Relaxed structures from a DFT study of Ge on Al's site at the Al core of the 90° Shockley partial in AlSb (F-43m)

They can include metastable forms and reference structures, such as a clean host or a free molecule. Learned potentials proposed many of the starting structures, and made any amorphous part.

The defect in the dipole's cell (Al287GeSb288, net moment 1 μB), relaxed in r2SCAN:
576
Lattice="21.3824 -21.4636 0.0156 23.9224 21.4636 -0.0279 0 0 17.4789" pbc="T T T"
Al 24.744 -17.43 0.014
Sb 24.633 -14.754 0.01
Al 19.598 -13.849 0.012
Al 27.12 -13.813 0.005
Sb 11.958 -11.177 0.019
Sb 19.563 -11.166 0.011
Sb 27.091 -11.15 0.006
Al 22.092 -10.278 0.011
Sb 22.131 -7.598 0.015
Sb 29.624 -7.612 0.008
Al 32.137 -6.75 0.028
Al 9.37 -6.675 0.015
Al 17.093 -6.699 0.007
Al 24.656 -6.698 0.013
Sb 32.194 -4.077 0.029
Sb 9.27 -3.993 0.017
Sb 17.229 -4.017 0.008
Sb 24.79 -4.018 0.016
Al 4.173 -3.12 0.011
Al 19.801 -3.132 0.012
Al 27.323 -3.113 0.015
Sb 20.183 -0.47 0.012
Al 1.231 0.456 0.022
Al 22.716 0.46 0.008
Sb 23.038 3.126 0.01
Sb 38.586 3.082 0.003
Sb 15.627 3.26 0.014
Al 25.579 4.037 0.014
Al 41.107 4.035 -0.015
Al 18.153 4.063 0.016
Sb 18.19 6.72 0.012
Sb 25.693 6.713 0.009
Sb 33.327 6.653 0.024
Al 20.699 7.608 0.007
Al 28.232 7.598 0.014
Al 35.872 7.575 -0.003
Sb 13.213 10.259 -0.007
Sb 20.722 10.275 0.006
Sb 28.267 10.281 0.004
Al 15.724 11.107 0.019
Al 23.228 11.184 -0.002
Al 30.8 11.174 0.013
Sb 15.701 13.759 0.05
Sb 23.187 13.86 -0.01
Sb 30.771 13.861 -0.005
Al 18.186 14.672 -0.018
Al 25.698 14.76 -0.011
Sb 25.582 17.436 -0.023
Sb 3.784 -0.453 0.092
Al 8.684 0.445 0.067
Al 33.308 3.948 0.072
Al 34.721 -3.292 0.178
Ge 15.053 0.681 0.331
Sb 35.259 -0.678 0.635
Al 12.669 0.663 1.423
Sb 37.875 -0.67 1.926
Sb 13.312 -3.904 2.015
Sb 11.953 3.184 2.042
Al 13.258 -6.614 2.116
Al 15.944 -3.073 2.15
Al 42.795 0.474 2.147
Al 7.064 4.085 2.143
Al 9.47 7.641 2.124
Sb 18.485 -18.322 2.189
Al 20.997 -17.417 2.196
Sb 20.872 -14.743 2.194
Sb 28.363 -14.719 2.173
Al 15.755 -13.889 2.194
Al 23.385 -13.85 2.193
Sb 15.751 -11.184 2.189
Sb 23.346 -11.175 2.192
Sb 30.827 -11.173 2.173
Al 18.291 -10.278 2.199
Al 25.855 -10.268 2.195
Al 33.343 -10.347 2.191
Al 10.694 -10.24 2.209
Sb 33.331 -7.702 2.202
Sb 18.335 -7.586 2.207
Sb 25.889 -7.596 2.196
Sb 10.704 -7.524 2.197
Al 20.882 -6.703 2.201
Al 28.404 -6.706 2.193
Sb 5.492 -3.995 2.205
Sb 21.02 -4.021 2.211
Sb 28.516 -4.031 2.199
Al 38.267 -3.308 2.17
Al 31.036 -3.155 2.224
Al 23.569 -3.111 2.2
Al 8.016 -3.042 2.24
Sb 31.372 -0.481 2.183
Sb 16.538 -0.424 2.248
Sb 23.932 -0.446 2.191
Al 5.105 0.464 2.248
Al 19.056 0.469 2.208
Al 26.509 0.458 2.153
Sb 4.607 3.119 2.181
Sb 19.312 3.131 2.209
Sb 26.847 3.126 2.186
Al 37.181 3.896 2.183
Al 21.828 4.036 2.199
Al 29.432 3.988 2.201
Al 14.393 4.162 2.187
Sb 37.137 6.617 2.174
Sb 21.93 6.707 2.193
Sb 29.51 6.682 2.19
Sb 14.454 6.798 2.186
Al 16.97 7.609 2.201
Al 24.447 7.617 2.192
Al 32.065 7.557 2.226
Sb 16.976 10.261 2.208
Sb 24.485 10.294 2.186
Sb 32.092 10.268 2.197
Al 19.472 11.161 2.19
Al 27.007 11.194 2.186
Sb 19.43 13.827 2.184
Sb 26.98 13.876 2.177
Al 21.921 14.742 2.176
Al 29.504 14.785 2.183
Sb 21.802 17.414 2.16
Al 24.289 18.33 2.159
Sb 23.934 21.002 2.167
Al 35.84 -6.889 2.272
Sb 34.543 3.049 2.295
Sb 35.822 -4.254 2.365
Sb 7.712 -0.367 2.403
Al 33.867 0.452 2.572
Sb 12.8 -0.415 3.929
Al 38.904 0.445 4.224
Sb 14.505 -7.521 4.339
Al 12.158 -3.019 4.26
Sb 41.497 -0.46 4.271
Sb 15.566 3.128 4.337
Al 41.097 4.024 4.339
Al 10.738 4.116 4.278
Sb 10.724 6.771 4.29
Sb 25.563 17.424 4.346
Al 20.546 18.335 4.338
Sb 22.255 -18.33 4.379
Al 24.754 -17.426 4.383
Sb 17.066 -14.758 4.374
Sb 24.63 -14.756 4.378
Al 19.595 -13.858 4.378
Al 27.128 -13.854 4.374
Sb 11.96 -11.189 4.386
Sb 19.566 -11.176 4.378
Sb 27.081 -11.188 4.376
Al 22.093 -10.284 4.378
Al 29.584 -10.307 4.364
Al 14.486 -10.235 4.363
Sb 29.584 -7.654 4.378
Sb 22.135 -7.606 4.379
Al 32.097 -6.837 4.385
Al 24.657 -6.697 4.379
Al 17.064 -6.648 4.379
Al 9.451 -6.548 4.388
Sb 32.119 -4.201 4.4
Sb 39.483 -4.103 4.392
Sb 24.791 -4.023 4.38
Sb 17.16 -3.948 4.391
Sb 9.479 -3.811 4.39
Al 4.145 -3.13 4.378
Al 19.76 -3.109 4.385
Al 27.319 -3.116 4.386
Sb 3.782 -0.459 4.371
Sb 27.648 -0.451 4.37
Al 30.196 0.412 4.407
Al 1.254 0.465 4.351
Al 15.276 0.455 4.434
Al 22.697 0.457 4.391
Sb 23.049 3.124 4.379
Sb 30.672 3.078 4.409
Sb 38.556 3.107 4.352
Sb 8.245 3.256 4.356
Al 18.071 4.021 4.385
Al 25.592 4.031 4.372
Sb 33.326 6.63 4.434
Sb 18.175 6.689 4.383
Sb 25.707 6.715 4.37
Al 13.215 7.645 4.373
Al 20.684 7.588 4.377
Al 28.246 7.612 4.369
Al 35.871 7.559 4.369
Sb 13.209 10.29 4.375
Sb 20.715 10.258 4.371
Sb 28.293 10.304 4.365
Al 15.729 11.109 4.402
Al 23.219 11.173 4.371
Al 30.83 11.219 4.372
Sb 15.711 13.754 4.436
Sb 23.179 13.848 4.361
Sb 30.838 13.928 4.36
Al 18.183 14.694 4.378
Al 25.687 14.749 4.359
Al 34.583 -3.303 4.528
Sb 20.127 -0.446 4.452
Al 33.29 3.917 4.496
Al 8.819 0.664 4.688
Sb 34.244 -0.705 4.921
Al 11.181 0.661 5.764
Sb 11.92 3.165 6.436
Sb 15.767 -11.156 6.544
Sb 30.834 -11.18 6.542
Al 13.253 -6.603 6.543
Sb 13.309 -3.89 6.537
Sb 31.494 -0.567 6.499
Sb 37.955 -0.506 6.486
Al 42.777 0.46 6.463
Al 14.407 4.05 6.532
Sb 14.44 6.713 6.539
Al 9.483 7.626 6.494
Al 27.004 11.176 6.549
Sb 19.44 13.803 6.549
Sb 26.969 13.856 6.54
Al 21.922 14.748 6.543
Al 29.491 14.757 6.539
Sb 21.805 17.426 6.527
Al 24.295 18.341 6.53
Sb 23.959 21.018 6.508
Sb 18.461 -18.333 6.555
Al 20.98 -17.43 6.563
Sb 20.861 -14.752 6.566
Sb 28.365 -14.713 6.571
Al 23.377 -13.86 6.565
Al 15.791 -13.847 6.558
Sb 23.336 -11.183 6.566
Al 18.303 -10.264 6.556
Al 25.845 -10.279 6.558
Al 33.341 -10.319 6.575
Al 10.694 -10.243 6.569
Sb 33.333 -7.672 6.583
Sb 18.341 -7.578 6.551
Sb 25.872 -7.609 6.567
Sb 10.705 -7.528 6.568
Al 35.841 -6.84 6.631
Al 20.885 -6.702 6.56
Al 28.386 -6.726 6.565
Sb 28.48 -4.063 6.575
Sb 5.467 -4.03 6.551
Sb 21.018 -4.027 6.558
Al 30.98 -3.165 6.559
Al 38.227 -3.188 6.559
Al 7.978 -3.065 6.558
Al 23.564 -3.118 6.56
Al 15.919 -3.037 6.608
Sb 23.913 -0.453 6.566
Sb 7.381 -0.444 6.649
Al 4.893 0.454 6.599
Al 18.83 0.455 6.632
Al 26.444 0.472 6.55
Sb 4.603 3.13 6.555
Sb 19.279 3.109 6.568
Sb 26.823 3.137 6.565
Al 21.804 4.016 6.559
Al 29.391 4.026 6.565
Al 37.261 3.999 6.573
Al 7.07 4.091 6.569
Sb 21.925 6.694 6.559
Sb 29.493 6.71 6.563
Sb 37.188 6.69 6.552
Al 16.946 7.584 6.569
Al 24.445 7.6 6.554
Al 32.045 7.586 6.59
Sb 16.969 10.242 6.584
Sb 24.482 10.279 6.551
Sb 32.085 10.287 6.564
Al 19.471 11.139 6.557
Sb 35.812 -4.194 6.689
Sb 34.729 3.054 6.68
Sb 16.221 -0.366 6.782
Al 35.488 0.461 6.923
Sb 11.156 -0.433 8.277
Al 11.789 -3.032 8.622
Al 30.216 0.433 8.625
Al 39.174 0.447 8.621
Al 10.746 4.107 8.63
Sb 22.247 -18.336 8.748
Sb 24.635 -14.754 8.749
Sb 17.07 -14.744 8.748
Al 27.122 -13.814 8.743
Sb 27.091 -11.152 8.744
Al 14.492 -10.267 8.733
Al 22.087 -10.277 8.75
Al 29.603 -10.28 8.727
Sb 14.535 -7.571 8.706
Sb 29.622 -7.616 8.744
Al 17.088 -6.69 8.745
Sb 39.482 -4.129 8.716
Sb 17.218 -4.011 8.745
Al 4.175 -3.119 8.749
Al 19.787 -3.128 8.749
Al 27.291 -3.111 8.744
Sb 20.156 -0.467 8.748
Sb 41.676 -0.469 8.694
Sb 27.645 -0.447 8.731
Al 22.685 0.459 8.736
Sb 8.305 3.123 8.721
Sb 23.031 3.123 8.748
Sb 30.664 3.093 8.735
Sb 38.587 3.086 8.746
Sb 15.644 3.263 8.743
Al 25.572 4.035 8.747
Al 41.107 4.039 8.726
Sb 25.691 6.711 8.746
Sb 10.715 6.759 8.676
Al 13.219 7.61 8.721
Al 20.71 7.619 8.745
Al 28.229 7.6 8.75
Al 35.862 7.566 8.735
Sb 13.215 10.258 8.727
Sb 20.731 10.284 8.745
Sb 28.266 10.282 8.742
Al 23.234 11.188 8.736
Sb 23.191 13.863 8.728
Sb 30.771 13.86 8.733
Al 18.185 14.675 8.727
Al 25.701 14.761 8.727
Sb 25.585 17.437 8.715
Al 20.551 18.313 8.718
Al 24.745 -17.431 8.751
Al 19.596 -13.844 8.752
Sb 11.954 -11.183 8.758
Sb 19.558 -11.161 8.75
Sb 22.119 -7.598 8.754
Al 32.133 -6.751 8.765
Al 9.369 -6.672 8.754
Al 24.644 -6.699 8.75
Sb 32.18 -4.082 8.759
Sb 9.275 -3.992 8.756
Sb 24.765 -4.022 8.755
Sb 3.788 -0.452 8.829
Al 8.666 0.436 8.793
Al 1.236 0.456 8.76
Al 33.279 3.913 8.811
Al 18.135 4.086 8.752
Sb 33.32 6.628 8.765
Sb 18.208 6.738 8.751
Al 15.72 11.123 8.767
Al 30.8 11.173 8.751
Sb 15.694 13.779 8.804
Al 34.697 -3.284 8.922
Al 15.096 0.679 9.074
Sb 35.206 -0.669 9.401
Al 12.726 0.665 10.13
Sb 37.858 -0.659 10.654
Sb 13.317 -3.895 10.757
Sb 11.938 3.171 10.793
Sb 18.49 -18.321 10.928
Al 21.001 -17.416 10.934
Sb 20.872 -14.742 10.931
Sb 28.366 -14.722 10.91
Al 15.749 -13.892 10.932
Al 23.386 -13.852 10.932
Sb 15.746 -11.186 10.927
Sb 23.343 -11.177 10.93
Sb 30.829 -11.176 10.909
Al 33.35 -10.36 10.928
Al 18.285 -10.275 10.939
Al 25.852 -10.273 10.932
Al 10.692 -10.239 10.947
Sb 33.338 -7.715 10.93
Sb 25.88 -7.602 10.932
Sb 10.705 -7.523 10.936
Al 20.87 -6.703 10.942
Al 28.394 -6.717 10.925
Al 13.257 -6.602 10.855
Sb 5.494 -3.995 10.942
Sb 28.487 -4.042 10.925
Al 38.255 -3.294 10.914
Al 31.001 -3.17 10.939
Al 15.957 -3.067 10.909
Al 23.543 -3.115 10.94
Sb 31.286 -0.492 10.867
Sb 23.854 -0.445 10.946
Al 26.403 0.472 10.901
Al 42.816 0.478 10.893
Sb 4.606 3.117 10.919
Sb 19.302 3.117 10.936
Sb 26.825 3.131 10.932
Al 37.174 3.887 10.923
Al 21.813 4.028 10.937
Al 29.408 4.003 10.932
Al 7.063 4.081 10.877
Al 14.379 4.157 10.888
Sb 37.129 6.61 10.913
Sb 21.931 6.702 10.931
Sb 29.499 6.692 10.934
Sb 14.454 6.795 10.928
Al 9.474 7.638 10.858
Al 16.967 7.609 10.934
Al 24.446 7.614 10.93
Sb 16.978 10.262 10.945
Sb 24.485 10.293 10.925
Sb 32.09 10.266 10.934
Al 19.474 11.16 10.929
Al 27.007 11.194 10.925
Sb 19.434 13.826 10.924
Sb 26.98 13.876 10.916
Al 21.925 14.74 10.915
Al 29.505 14.785 10.92
Sb 21.809 17.412 10.901
Al 24.295 18.329 10.9
Sb 23.951 21.003 10.912
Sb 18.323 -7.581 10.95
Al 35.831 -6.857 11.029
Sb 20.997 -4.022 10.953
Al 8.018 -3.043 10.977
Sb 16.543 -0.448 11.023
Al 19.038 0.447 10.969
Al 5.107 0.463 10.987
Sb 34.525 3.024 11.045
Al 32.06 7.555 10.96
Sb 35.793 -4.207 11.134
Sb 7.711 -0.368 11.141
Al 33.752 0.442 11.338
Sb 12.759 -0.41 12.663
Al 38.914 0.449 12.941
Al 12.153 -3.01 12.998
Sb 41.503 -0.461 13.005
Al 30.092 0.451 13.023
Al 10.729 4.126 12.995
Sb 10.72 6.778 13.033
Sb 22.258 -18.332 13.119
Al 24.757 -17.43 13.122
Sb 17.066 -14.756 13.111
Sb 24.63 -14.759 13.117
Al 19.596 -13.858 13.115
Al 27.127 -13.861 13.11
Sb 11.958 -11.189 13.124
Sb 19.564 -11.177 13.115
Sb 27.076 -11.196 13.113
Al 22.091 -10.286 13.115
Al 29.58 -10.323 13.099
Al 14.484 -10.236 13.102
Sb 29.573 -7.671 13.11
Sb 22.129 -7.608 13.117
Sb 14.503 -7.522 13.077
Al 32.094 -6.891 13.114
Al 17.062 -6.651 13.136
Al 24.651 -6.702 13.116
Al 9.45 -6.549 13.125
Sb 32.082 -4.258 13.102
Sb 39.485 -4.102 13.125
Sb 24.775 -4.028 13.115
Sb 9.478 -3.814 13.129
Al 4.15 -3.13 13.116
Al 19.751 -3.109 13.138
Al 27.299 -3.126 13.11
Sb 3.795 -0.458 13.119
Sb 27.578 -0.453 13.095
Al 1.267 0.465 13.098
Sb 15.554 3.121 13.054
Sb 23.041 3.126 13.122
Sb 30.659 3.09 13.14
Sb 38.563 3.109 13.086
Sb 8.238 3.258 13.095
Al 18.061 4.011 13.106
Al 25.581 4.04 13.115
Al 41.104 4.027 13.076
Sb 18.174 6.68 13.115
Sb 25.702 6.721 13.114
Al 13.217 7.636 13.113
Al 20.682 7.584 13.112
Al 28.241 7.619 13.112
Al 35.869 7.559 13.107
Sb 13.211 10.283 13.119
Sb 20.716 10.254 13.109
Sb 28.291 10.309 13.107
Al 15.73 11.105 13.137
Al 23.22 11.17 13.109
Al 30.829 11.221 13.109
Sb 23.182 13.846 13.101
Sb 30.837 13.928 13.098
Al 18.186 14.693 13.116
Al 25.689 14.748 13.098
Sb 25.568 17.423 13.086
Al 20.549 18.334 13.075
Sb 17.152 -3.951 13.155
Sb 20.119 -0.446 13.218
Al 15.236 0.449 13.16
Al 22.679 0.461 13.166
Al 33.287 3.925 13.233
Sb 33.32 6.635 13.172
Sb 15.715 13.751 13.171
Al 34.508 -3.311 13.312
Al 8.81 0.667 13.428
Sb 33.999 -0.688 13.828
Al 11.173 0.664 14.494
Sb 31.366 -0.667 15.073
Sb 37.922 -0.509 15.18
Al 42.777 0.46 15.2
Sb 11.899 3.168 15.165
Al 14.388 4.028 15.242
Al 9.479 7.629 15.234
Sb 23.959 21.017 15.246
Sb 18.463 -18.333 15.292
Al 20.983 -17.431 15.301
Sb 20.86 -14.754 15.304
Sb 28.362 -14.714 15.313
Al 23.376 -13.864 15.303
Al 15.796 -13.845 15.297
Sb 15.769 -11.154 15.283
Sb 23.333 -11.188 15.304
Sb 30.831 -11.178 15.285
Al 18.307 -10.27 15.298
Al 25.842 -10.288 15.296
Al 33.341 -10.327 15.316
Al 10.694 -10.244 15.308
Sb 33.333 -7.679 15.325
Sb 18.348 -7.587 15.296
Sb 25.864 -7.619 15.303
Sb 10.703 -7.53 15.306
Al 28.379 -6.754 15.3
Al 20.891 -6.706 15.303
Al 13.252 -6.614 15.283
Sb 28.447 -4.09 15.304
Sb 5.467 -4.03 15.293
Sb 21.026 -4.029 15.301
Sb 13.294 -3.903 15.276
Al 30.965 -3.299 15.283
Al 38.223 -3.192 15.286
Al 7.978 -3.069 15.294
Al 23.573 -3.119 15.307
Sb 23.934 -0.455 15.319
Al 4.904 0.453 15.35
Al 26.461 0.48 15.306
Sb 4.603 3.128 15.298
Sb 19.279 3.118 15.298
Sb 26.822 3.143 15.306
Al 21.809 4.021 15.302
Al 29.387 4.028 15.302
Al 37.277 4.009 15.308
Al 7.069 4.091 15.308
Sb 14.44 6.696 15.287
Sb 21.922 6.697 15.3
Sb 29.493 6.712 15.303
Sb 37.192 6.697 15.289
Al 16.946 7.571 15.299
Al 24.442 7.604 15.299
Al 32.044 7.594 15.328
Sb 16.97 10.229 15.317
Sb 24.48 10.281 15.294
Sb 32.083 10.293 15.302
Al 19.47 11.133 15.293
Al 27.003 11.178 15.292
Sb 19.442 13.798 15.286
Sb 26.969 13.857 15.283
Al 21.923 14.745 15.281
Al 29.492 14.757 15.279
Sb 21.809 17.424 15.263
Al 24.297 18.339 15.268
Al 35.842 -6.855 15.362
Sb 35.81 -4.205 15.421
Al 15.894 -3.055 15.376
Sb 7.396 -0.444 15.404
Al 18.844 0.472 15.398
Sb 34.739 3.08 15.416
Sb 16.204 -0.356 15.539
Al 35.48 0.487 15.688
Sb 11.185 -0.439 17.011
Al 39.143 0.434 17.34
Sb 14.538 -7.573 17.445
Sb 39.484 -4.13 17.443
Al 11.787 -3.05 17.364
Sb 27.771 -0.452 17.425
Sb 41.656 -0.469 17.419
Al 30.372 0.447 17.402
Al 10.743 4.117 17.357
Sb 10.711 6.765 17.419
Al 20.551 18.314 17.45
Sb 22.246 -18.335 17.489
Sb 17.07 -14.746 17.487
Al 14.497 -10.269 17.474
Al 29.603 -10.277 17.47
Sb 8.307 3.127 17.465
Sb 30.701 3.11 17.459
Al 13.215 7.61 17.459
